First-principles data

one additional H atom incorporated in an amorphous Ir45Ta55 matrix, neglecting quantum-mechanical tunneling, mean for the set of cells
functional: RPBE + harmonic transition-state theory on rescaled r²SCAN geometries and vibrations
remark: the same calculation in r2SCAN missed its lab check on diffusion barriers; for H in metallic glasses such barriers are mostly above the measured ones; a learned potential made the glass; may be off by several orders of magnitude
log10 diffusivity (m²/s, 25 °C): -21.8
log10 diffusivity (m²/s, 100 °C): -18.7
log10 diffusivity (m²/s, 400 °C): -13.2

rhodium silicide [Pnma], hydrogen hopping between interstitial positions, direction of lowest diffusivity, approximately isotropic, no quantum tunneling
functional: r²SCAN+rVV10 + harmonic transition-state theory on rescaled r²SCAN geometries and vibrations
remark: not checked against measurements
log₁₀ D (D in m²/s) at 100 °C: -12.7
log₁₀ D (D in m²/s) at 400 °C: -9.7
log₁₀ D (D in m²/s) at 800 °C: -8.5
activation energy for diffusion from the Arrhenius slope at 400 °C: 0.47 eV
common logarithm of the diffusion frequency factor D₀ in m²/s at 400 °C: -6.2

titanium disilicide [Fddd], helium hopping between interstitial positions, minimum-D direction [010], a = shortest axis, c = longest axis
functional: RPBE + harmonic transition-state theory on rescaled r²SCAN geometries and vibrations
remark: not checked against measurements; most of the impurity would be trapped at vacancies, so a measured diffusivity would be lower
log₁₀ D (D in m²/s) at 100 °C: -9.5
log₁₀ D (D in m²/s) at 400 °C: -8.3
log₁₀ D (D in m²/s) at 800 °C: -7.8
activation energy for diffusion from the Arrhenius slope at 400 °C: 0.19 eV
common logarithm of the diffusion frequency factor D₀ in m²/s at 400 °C: -6.9

titanium diboride [P6/mmm], hydrogen hopping between interstitial positions, without tunneling correction, fastest direction, parallel to the (001) plane
functional: r²SCAN + harmonic transition-state theory
remark: not checked against measurements
log₁₀ D (D in m²/s) at 100 °C: -14.2
log₁₀ D (D in m²/s) at 400 °C: -10.9
log₁₀ D (D in m²/s) at 800 °C: -9.4
activation energy for diffusion from the Arrhenius slope at 400 °C: 0.54 eV
common logarithm of the diffusion frequency factor D₀ in m²/s at 400 °C: -6.9

tantalum hemicarbide [P-3m1], hydrogen hopping between interstitial positions, ∥ [001], direction of lowest diffusivity, no quantum tunneling
functional: PBEsol + harmonic transition-state theory on rescaled r²SCAN geometries and vibrations
remark: not checked against measurements
log₁₀ D (D in m²/s) at 100 °C: -44.2
log₁₀ D (D in m²/s) at 400 °C: -26.8
log₁₀ D (D in m²/s) at 800 °C: -18.8
activation energy for diffusion from the Arrhenius slope at 400 °C: 2.89 eV
common logarithm of the diffusion frequency factor D₀ in m²/s at 400 °C: -5.2

copper dialuminide [I4/mcm], phosphorus hopping between interstitial positions, along the slowest direction, in the (001) plane
functional: r²SCAN + harmonic transition-state theory
remark: not checked against measurements; most of the impurity would be trapped at vacancies, so a measured diffusivity would be lower
log₁₀ D (D in m²/s) at 100 °C: -26.3
log₁₀ D (D in m²/s) at 400 °C: -17.2
log₁₀ D (D in m²/s) at 800 °C: -12.9
activation energy for diffusion from the Arrhenius slope at 400 °C: 1.51 eV
common logarithm of the diffusion frequency factor D₀ in m²/s at 400 °C: -5.8

Ni [Fm-3m], O migration by the interstitial mechanism, ferromagnetic
functional: RPBE + harmonic transition-state theory
remark: this method missed its lab check on diffusivities
log₁₀ D (D in m²/s) at 100 °C: -14.7
log₁₀ D (D in m²/s) at 400 °C: -11.0
log₁₀ D (D in m²/s) at 800 °C: -9.3
activation energy for diffusion from the Arrhenius slope at 400 °C: 0.62 eV
common logarithm of the diffusion frequency factor D₀ in m²/s at 400 °C: -6.4

titanium aluminide [P4/mmm], carbon hopping between interstitial positions, highest-D direction, (001) in-plane
functional: RPBE + harmonic transition-state theory on rescaled r²SCAN geometries and vibrations
remark: not checked against measurements; run without spin, though r2SCAN would give the crystal moments; reaching this path from the most stable site may cost more
log₁₀ D (D in m²/s) at 100 °C: -37.5
log₁₀ D (D in m²/s) at 400 °C: -23.4
log₁₀ D (D in m²/s) at 800 °C: -16.6
activation energy for diffusion from the Arrhenius slope at 400 °C: 2.38 eV
common logarithm of the diffusion frequency factor D₀ in m²/s at 400 °C: -5.5